Computed values

compound & space group & case & functional & remark & result \\
\hline
cubic Sn$_2$(BF$_4$)F$_3$ & P2$_1$3, #198 & - & r²SCAN+rVV10 & - & net magnetic moment 0.00 μB/atom \\
Ti29S30 & Cm & - & DFT-PBEsol & - & density 4.58 g/cm³; energy above competing phases 15 meV/atom; states at Fermi level 0.17 per eV per atom \\
PbSr₃N & No. 221 & - & DFT-r2SCAN & - & volume 29.0 Å³/atom \\
cubic Ba$_2$PbTiO$_6$(100) surface & Fm$\bar{3}$m, #225 & on: anion & DFT-r2SCAN & - & adsorption energy of H on an anion -1.63 eV \\
cubic CuTcO$_4$(331) surface & Fd$\bar{3}$m, #227 & - & r²SCAN+U+rVV10 & - & surface energy 0.33 J/m2 \\
tetragonal Cd$_2$SiS$_4$ & I$\bar{4}$, #82 & - & DFT-HSE06 & - & calculated least direct gap 3.42 eV \\
Zr5AgIn3 & P63/mcm & (11-22) surface & DFT-r2SCAN & - & surface energy 1.52 J/m2 \\
PdTi5Si12O36 & C2 & - & r²SCANh & - & calculated band gap 3.24 eV \\
orthorhombic zirconium digermanide(131) surface & Cmcm, #63 & - & RPA, on RPBE's structures & - & adsorption energy of CO in the RPA -0.90 eV \\
monoclinic CsRbAl$_2$Te$_4$ & C2/c, #15 & - & r²SCAN+rVV10 & - & net magnetic moment 0.00 μB/atom \\
monoclinic Eu$_3$Zn$_2$Sb$_4$ & C2/m, #12 & - & r²SCAN+rVV10 & - & mean energy of a set of vacancies 1.03 eV \\
tetragonal sodium bismuth sulfide & I4$_1$/amd, #141 & - & a fit to the RPA's screening (on r²SCAN's bands) & - & inverse range of the screening 1.17 Å⁻¹ \\
orthorhombic CsSc$_4$Ir$_{12}$Zn$_2$Sn$_2$ & Cmmm, #65 & - & DFT-r2SCAN & - & elongation of the equilibrium shape 1.01; flatness of the equilibrium shape 7.84; share of the equilibrium shape on its main form of face 80 %; mean surface energy of the equilibrium shape 0.46 J/m²; formation energy of a 5 nm particle -0.360 eV per atom; sphericity of the equilibrium shape 0.50 \\
cubic Ti$_2$MnFe(311) surface & Fm$\bar{3}$m, #225 & - & DFT-r2SCAN & - & work function 3.47 eV \\
orthorhombic RhPt$_2$ & Cmcm, #63 & - & r²SCAN+rVV10 & the magnetic order is undecided & largest atomic moment 0.82 μB; magnetisation 0.39 T; size of the spin polarisation at Fermi level 12 %; lead of parallel spins over the best other order 2 meV per magnetic atom \\
Sc3TaC3 & P21/m & dilute O solute & r²SCAN+rVV10 & - & heat of solution of O on C's site -7.03 eV; heat of solution of O on C's site at saturation -0.02 eV; change of volume by one atom of O on C's site -3.4 Å³ \\
Sr3Sn2O7 & Cmc21 & - & DFT-r2SCAN & - & density 5.96 g/cm³; energy above competing phases 0 meV/atom; cohesive energy 5.23 eV/atom \\
HfTi3Ge4Sb4 & Pmma & - & DFT-r2SCAN & - & formation energy -0.45 eV/atom \\
orthorhombic silver antimony sulfide & Pnma, #62 & - & r²SCAN+D4 & - & shear modulus 12 GPa; Young's modulus 33 GPa \\
tetragonal W$_3$TcSi$_8$ & P4/mmm, #123 & - & DFT-r2SCAN & - & density 9.10 g/cm³; energy above competing phases 29 meV/atom; cohesive energy 5.96 eV/atom; states at Fermi level 0.15 per eV per atom \\
monoclinic Pt$_6$Sn$_5$ & C2/c, #15 & - & DFT-PBEsol & - & density 13.69 g/cm³; energy above competing phases 52 meV/atom; states at Fermi level 0.38 per eV per atom \\
tetragonal LiSi$_2$BO$_6$ & I$\bar{4}$2d, #122 & - & DFT-r2SCAN & - & density 2.70 g/cm³; energy above competing phases 75 meV/atom; cohesive energy 6.19 eV/atom \\
trigonal Ni$_3$Pt$_8$Zn & P$\bar{3}$m1, #164 & - & DFT-r2SCAN & - & density 17.51 g/cm³; cohesive energy 5.28 eV/atom; states at Fermi level 0.506 per eV per atom \\
monoclinic CaP$_2$O$_6$N$_2$H$_6$ & P2$_1$/c, #14 & - & r²SCAN+rVV10 & - & formation energy -1.68 eV/atom \\